- amorphous In-Ga-Zn oxide (In:Ga:Zn = 3:2:1), Zn atom (neighbours O at 1.85, 1.92 and 1.94 Å; nearest metal Ga at 2.90 Å; 2.46 Å from the defect) at an O vacancy (charge +2; the missing O was bonded to 3 In and 1 Zn; nearest metals In at 2.3 Å, In at 2.3 Å, Zn at 2.5 Å, In at 2.5 Å and Ga at 3.4 Å): r²SCAN ΔSCF (remark: not checked against measurements; a learned potential made the glass; includes a lasting rearrangement of the glass; without the cell's charged background, about 0.2 eV higher per unit of positive charge) ΔBE(Zn 2p) relative to the Zn mean in the defect-free film 0.69 eV
- amorphous In-Ga oxide (In:Ga = 1:2), O atom (bonded to 1 In and 2 Ga at 1.84 to 2.13 Å), defect-free, quenched sample 6: HSE06 on r²SCAN geometries (remark: such values missed their lab check; a learned potential made the glass) NQCC C_Q for ¹⁷O 5.38 MHz
- Ni(iPr-dad)2 adsorbed on Ni/Si-terminated NiSi(111) precovered with 7.8 Ni per nm², 1.54 nm² cell, iPr-dad: 1,4-diisopropyl-1,4-diazabutadiene: optB88-vdW//rev-vdW-DF2 (remark: the same calculation in rev-vdW-DF2 missed its lab check on clean surfaces; it binds differently on the clean surface) change in E_ads with respect to the pristine surface (positive = less strongly bound) -1.03 eV
- ZrHfO4 (Pc), F_O-H_i, O position, neighbour shell 1 Hf + 2 Zr averaging 2.11 Å, spin moment 0 μB at q = +2, 1 μB at q = +1: HISS (remark: one charge is never the lowest (negative U); the pair isn't bound at some charges; the host also self-traps holes; such values missed their lab check) free-to-bound emission linewidth at 0 K (hole capture in charge state +1) 0.58 eV
- P-stacked heterobilayer of GaSe-structured InS over ZrSe2 with the AbC AbbA stacking sequence, stacking listed bottom to top, anions in uppercase, layers strained to a common in-plane lattice constant: rev-vdW-DF2 (remark: not checked against measurements) change in electrostatic potential from the bottom vacuum to the top vacuum -25.1 mV, interlayer C-mode frequency (rigid-layer approximation) 16.9 cm⁻¹, interlayer breathing mode frequency in the rigid-layer approximation 29.6 cm⁻¹
- Be-doped InAlP2 (P-4m2, 1.4×10²¹ cm⁻³, 12.5% of In sites substituted), atomically ordered alloy, neutral dopants on a regular lattice, r2SCAN cell of the dopant-free crystal, SOC off: r²SCAN (remark: not checked against measurements) free-hole density normalized to the dopant density (p/N_dop) 1
- reaction MoCp(NO)* → Mo(Cp)* + NO* on Mo(111): optB88-vdW//rev-vdW-DF2 (remark: this method puts whole depositions too far uphill) energy of reaction with all species adsorbed separately -0.70 eV
- a-InGaZnO (In:Ga:Zn = 4:1:1), O atom (bonded to 1 In and 2 Zn; 3.32 Å from the defect) at interstitial H (charge +1; as a hydroxyl; nearest metals Ga at 2.7 Å, Ga at 2.7 Å, In at 2.8 Å, In at 2.8 Å and In at 3.0 Å): r²SCAN (remark: such values missed their lab check; a learned potential made the glass) NQCC C_Q for ¹⁷O 5.47 MHz, EFG asymmetry parameter η 0.23
- R3m InGaZnO4 with 11.1% of the In atoms replaced by As (1.4×10²¹ cm⁻³), crystalline, Ga and Zn in distinct layers, ordered neutral dopants, lattice constants fixed at pristine r2SCAN values, dopant site symmetry m, SOC neglected: HSE06 on r²SCAN geometries (remark: not checked against measurements; another form is close in energy, and other methods may prefer it) calculated E_LUMO − E_HOMO of the doped cell over the sampled k-points 2.084 eV
- N diffusion along the coincidence interface of Rh(111) with β-Si3N4(0001), matched at 25:3 surface cells, rotated by 30°, Si3N4 strained by 2% and 2%: RPBE (remark: the same calculation in r2SCAN missed its lab check; an idealized interface) energy of substitutional N above the most favourable N configuration there 0.98 eV, E(N_i) − E(most stable N state there) 0.00 eV
- Ru (P63/mmc), ordered alloy with Mg on 1 of 16 Ru sites, neutral Ru15Mg cell of symmetry P-6m2, in tension along [0001], other stresses relaxed: r²SCAN (remark: run without spin, though a magnetic state lies lower at the highest stress) transverse strain along [2-1-10] at 1% tensile strain -0.2 %, transverse strain along [2-1-10] at 2.5% tensile strain -0.6 %, transverse strain along [2-1-10] at 5% tensile strain -1.1 %, transverse strain along [2-1-10] at 7.5% tensile strain -1.5 %, transverse strain along [2-1-10] at 10% tensile strain -1.9 %, transverse strain along [2-1-10] at 12.5% tensile strain -2.4 %
- low-density a-InGaZnO4 (ρ = 5.24 g/cm³), Zn atom (bonded to 5 O; to 4 O without the defect; 3.52 Å from the defect) at an O vacancy holding one H (charge -1; as H on metal; the missing O was bonded to 2 In and 1 Zn; nearest metals In at 1.5 Å, In at 1.8 Å, Zn at 2.1 Å, Ga at 3.3 Å and Zn at 3.5 Å): r²SCAN (remark: not checked against measurements; a learned potential made the glass; it may ionize in a larger cell; metals trap two of the electrons, and in HSE06 such forms are almost never as stable as charge +1; without the cell's charged background, about 0.2 eV higher per unit of positive charge; with the core hole its sign may differ) ΔE_B(Zn 1s, initial state) with respect to the pristine-film Zn average 0.00 eV, Zn 1s binding energy shift without final-state effects, relative to the same atom in the absence of the defect -0.09 eV
- MgO (Fm-3m), Cd on Mg's site, net spin 1 μB at charge +1 and 0 μB at charge 0: HISS (remark: this method missed its lab check) (0/+) donor level above the valence band 0.55 eV, (0/+) donor level below the conduction band 7.26 eV
- Co(0001) (clean surface), ordered monolayer of the thiol C11H25NS (R-SH → RS* + ½ H2, R = 11-aminoundecyl), 2-molecule cell, 5.44 molecules/nm²: BEEF-vdW on rev-vdW-DF2 geometries (remark: this kind of calculation missed its lab check; such changes were mostly too negative) overlayer-induced change in work function ΔW -1.39 eV
- reaction Rh(acac)(cod)* → Rh(cod)* + acac* on Rh(111) precovered with 4.5 C2H5 per nm², 1.57 nm² cell, acac: acetylacetonate, cod: 1,5-cyclooctadiene: harmonic transition-state theory on RPBE//rev-vdW-DF2 (remark: the barrier may be too high, as the path starts above the reactants' lowest state; may be too fast, as any rise to the separated fragments isn't counted) log₁₀ of the reaction probability per gas-surface collision at 300 °C, without blocking by the layer -55.8
- the reaction Ti(N(CH3)2)4* → Ti(CH3NCH2)(N(CH3)2)3* + H* on Si/Ti-terminated C54-TiSi2(131) (axes a < b < c): RPBE//rev-vdW-DF2 apparent activation energy relative to the gas-phase reactant 1.21 eV